DFT results

Within transition-state theory on optB88-vdW//r²SCAN+rVV10, tricarbonyl(trimethylenemethane)ruthenium adsorbed on a full inhibitor layer of acetic acid (bound by AcOH + OH* → C2H3O2* + H2O; 5.7 per nm²), less one molecule per cell, on wurtzite CoO(0001) with 5.7 bridging OH per nm² (a model of native cobalt oxide) (1.40 nm² cell) (remark: not checked against measurements; this method nearly closes the oxide's gap; with estimated vibrations) is found to have a Arrhenius activation energy of molecular desorption (250 °C) of 0.76 eV, a log10 of the rate constant of molecular desorption in s⁻¹ (150 °C) of 8.5, a log10 of the rate constant of molecular desorption in s⁻¹ (250 °C) of 10.3 and a log10 of the rate constant of molecular desorption in s⁻¹ (350 °C) of 11.4.
Within r²SCAN+rVV10, a short-circuited IrAl(110)/HfO2(001)/IrAl(110) capacitor with a ferroelectric Pca2_1 film (8 cation planes thick, CsCl-type IrAl strained to fit the film, abrupt single-domain model, polarization counted from cubic fluorite, at the interface that the polarization points away from) (remark: not checked against measurements) is found to have an areal density of contacts from the film's O to the electrode's Al of 7.6 per nm², a shortest length of contacts from the film's O to the electrode's Al of 1.75 Å, a mean length of contacts from the film's O to the electrode's Al of 1.80 Å, an areal density of contacts from the film's O to the electrode's Ir of 6.4 per nm², a shortest length of contacts from the film's O to the electrode's Ir of 2.15 Å and a mean length of contacts from the film's O to the electrode's Ir of 2.19 Å.
Within LAK on r²SCAN geometries, an O atom (bonded to 1 In, 1 Ga and 2 Zn at 1.86 to 2.34 Å) in amorphous InGaZnO4 of low density (5.24 g/cm³) (defect-free, quenched sample 5) (remark: such values missed their lab check; a learned potential made the glass) is found to have a quadrupole coupling C_Q of ¹⁷O of 3.77 MHz.
Within hybrid DFT (HSE06), a vacancy of Si in zinc-blende SiGe in F-43m (an ordered alloy, in its lowest form at each charge) (remark: the spin is unsure; not checked against measurements) is found to have a change in formation energy at a hydrostatic volume change of -1.5% (charge -1, Fermi level at the valence band top) of -108 meV, a change in formation energy at a hydrostatic volume change of +1.5% (charge -1, Fermi level at the valence band top) of 84 meV, a change in formation energy at +2% biaxial strain in the (001) plane in the most favourable orientation (charge -1, Fermi level at the valence band top) of -124 meV, a change in formation energy at -1% strain under uniaxial stress along [110] in the most favourable orientation (charge -1, Fermi level at the valence band top) of -130 meV and a change in formation energy at +1% strain under uniaxial stress along [110] in the most favourable orientation (charge -1, Fermi level at the valence band top) of -27 meV.
SiMe3Cl adsorbed on Ge(100)-(2×1), with one H on each dimer atom (coverage 0.78 per nm², intact) was studied in RPBE-D3//r²SCAN+rVV10 (remark: not checked against measurements), where its adsorption energy (negative if bound) equals -0.32 eV.
An O atom (neighbours Zn at 1.91 Å (which has 4 O), In at 2.14 Å (6 O), In at 2.18 Å (5 O), In at 2.25 Å (6 O)) in amorphous oxide with a metal composition of In:Ga:Zn = 2:2:1 (defect-free, quenched sample 1) was studied in LAK ΔSCF on r²SCAN geometries (remark: not checked against measurements; a learned potential made the glass), where its core-level O 1s binding-energy shift (relative to its element's mean in the defect-free film) equals -0.54 eV.
Within ωB97M-V//ωB97X-D3(BJ), gaseous SnH3(vinyl) (name: trihydrido(vinyl)tin) (remark: the ion is at best metastable) is found to have a Sn 5p share of the extra electron's orbital in the relaxed anion of 37 %, a H 1s share of the extra electron's orbital in the relaxed anion of 20 %, a C 2p share of the extra electron's orbital in the relaxed anion of 16 %, a Sn 5s share of the extra electron's orbital in the relaxed anion of 14 %, a C 2s share of the extra electron's orbital in the relaxed anion of 6 % and a share of the extra electron's orbital in the relaxed anion that lies outside the free atoms' occupied shells of 6 %.
a single Cu adatom on Cu(100) under 1.5% of biaxial tension was studied in transition-state theory on r²SCAN+rVV10 (remark: not checked against measurements), where its rate per path of hopping in the easiest direction (25 °C) equals 29 s⁻¹, its rate per path of hopping in the easiest direction (100 °C) equals 5000 s⁻¹, its rate per path of hopping in the easiest direction (250 °C) equals 1.8e+06 s⁻¹ and its rate per path of hopping in the easiest direction (400 °C) equals 4.5e+07 s⁻¹.
Hf_Mg in rutile MgF2 was studied in DFT (r2SCAN) (remark: the spin is unsure), where its local moment on the Hf atom (charge -1, in its PAW sphere) equals 0.59 μB.
an isolated pair of neutral Ne and Tl atoms (lowest electronic state found, the interaction energy over the bare nuclei's repulsion) was studied in scalar-relativistic r²SCAN (remark: not checked against measurements), where its screening function (0.25 Å apart) equals 0.167, its screening function (0.3 Å apart) equals 0.129, its screening function (0.35 Å apart) equals 0.101, its screening function (0.4 Å apart) equals 0.0814, its screening function (0.45 Å apart) equals 0.0659 and its screening function (0.5 Å apart) equals 0.0536.
Within DFT (r2SCAN), interstitial H at the extrinsic stacking fault on (0001) in GaN in P63mc (charge +1) (remark: not checked against measurements) is found to have a segregation energy (on the lowest site in or beside the fault, negative if bound, from the side of the polar fault on which the guest's energy is lower) of 0.008 eV.
the dissociative attachment process e + MoH4 → H⁻ + MoH3 in the gas phase was studied in r²SCAN-D4//ωB97X-D3(BJ) (remark: not checked against measurements), where its thermochemical threshold energy at 0 K equals 1.81 eV.